NbPtGe (space group P2_1/m), (010) surface, 7.8 Å thick film
functional: GGA-PBEsol
surface formation energy: 2.07 J/m2

KBaCoH6 (space group F-43m), neutral vacant K site (Va_K), 36-site supercell, all Δμ = 0 relative to the elemental phases
functional: r²SCAN
defect formation energy: 3.42 eV

La2RuZn4 (space group P4/nmm)
functional: optPBE-vdW
remark: doubtful: it includes the strain energy of another functional's geometry
E_f: -0.36 eV/atom

RhSn4 (space group C2/m)
functional: BEEF-vdW
DOS near EF (about ±0.4 eV): 0.419 states/eV per atom

ordered Mo0.5W0.5SiGe (space group Cmmm)
functional: PET-OMat-S (machine-learned potential)
cell volume per atom: 14.5 Å3/atom

Hg3Zn3SeTe5 (space group Pm), substitutional Au impurity at the Hg site (Au_Hg) (site 3 of 3), substituted fraction x = 1/6
functional: r2SCAN+D3(BJ)-ATM
substitution energy E_sub: 0.71 eV

ScTa4Fe5 (space group P4/mmm), (101) surface, 8.9 Å film
functional: HISS
theoretical E_gap: 0.00 eV

WMo2Ge3Si3 (space group Cm), neutral vacant Mo site (Va_Mo) (next to 6 Ge and 4 Si), 27-site supercell, all Δμ = 0 relative to the elemental phases
functional: MACE-MPA-0 (machine-learned potential)
defect formation energy: 2.33 eV

In2Al2P3As (space group Fmm2), neutral In interstitial, 32-atom cell
functional: PBEsol+D3(BJ)
remark: doubtful
theoretical max. energy gap near EF: 0.240 eV

CaLaS2 (space group P4/mmm), (110) surface, 8.6 Å thick film
functional: HISS+SOC
remark: doubtful
workfunction: 1.78 eV

NbCu2 (space group P6_3/mmc), neutral vacant Cu site (Va_Cu) (site 2 of 2), Cu-rich environment, 36 atoms per supercell
functional: LDA
remark: doubtful: it includes the strain energy of another functional's geometry
defect formation energy: 2.22 eV

aluminum diboride (space group P6/mmm)
functional: HSE
theoretical E_gap: 0.00 eV

Ba2AgGa4Ge3 (space group P-4m2), neutral vacant Ba site (Va_Ba), 30-site supercell, all Δμ = 0 relative to the elemental phases
functional: r2SCAN+D3(BJ)-ATM
defect formation energy: 3.08 eV

Ba3ZnNi2O6 (space group C2)
functional: GGA-PBEsol
arithmetic mean of the Voigt and Reuss shear moduli: 32.41 GPa
Young's modulus E in the Hill approximation: 87.24 GPa
highest Gamma-point phonon wavenumber of the calculated cell: 601.3 cm-1
largest local magnetic moment (spin contribution): 1.358 Bohr magnetons
formation energy referenced to the P3121 phases of BaZnO2 and BaNiO2: 18.62 meV/atom
isotropic Poisson ratio (VRH): 0.346

GeCu2O4 (space group C2/c), substitutional Fe impurity at the Cu site (Fe_Cu), substituted fraction x = 1/8
functional: r²SCAN
unit-cell parameter a: 7.966 Å
lattice parameter b: 7.957 Å
lattice constant c: 6.189 Å
average bond length at the dopant site (4 nearest neighbors): 2.000 Å
per-atom volume change ΔV/V0: -1.860 %

Zr2Co12GaSi6 (space group Pm), far pair
functional: GGA-PBEsol
E(pair) − E(isolated defects): 0.484 eV

Sr2PdGa3 (space group P-6m2), (11-20) surface, 8.7 Å film
functional: r²SCAN
DOS near EF (about ±0.2 eV): 0.690 states/eV per atom

ZrTi2Co6P6 (space group Fmmm)
functional: optPBE-vdW
DOS near EF (about ±0.4 eV): 0.660 states/eV per atom
electron spin polarization in an energy window around EF: 1.48 %
largest local magnetic moment (spin contribution): 0.467 Bohr magnetons

Fr2ScAgCl6 (space group Fm-3m), (110) surface, 14.7 Å thick film
functional: r²SCAN
E_vac − E_VBM: 6.95 eV

HfZr2Ru3 (space group P-3m1), (10-10) surface, 3.9 Å thick film
functional: GGA-PBEsol
theoretical E_gap: 0.00 eV

CeAl2Ge2 (space group P-3m1), (11-20) surface, 8.5 Å thick film
functional: GGA-PBEsol
remark: doubtful
net magnetization: 0.20 Bohr magnetons per atom

Nb4GaC3 (space group P6_3/mmc), substitutional P impurity at the C site (P_C) (site 1 of 2), dopant: P, 16.7%
functional: GGA-PBEsol
DOS near EF (about ±0.4 eV): 0.396 states/eV per atom

LiScRhSb (space group F-43m), neutral Rh-on-Li antisite defect (Rh_Li), 64-atom simulation cell
functional: LDA
remark: doubtful: the moment doesn't fit the electron count, so bands are partly filled on this k-mesh
total spin magnetic moment of the cell: 1.858 Bohr magnetons
largest local magnetic moment (spin contribution): 0.611 Bohr magnetons

HfSn2S2Se4 (space group C2/m), two-dimensional (2D) nanosheet, 1L nanosheet
functional: HISS+SOC
electron affinity (EA): 5.37 eV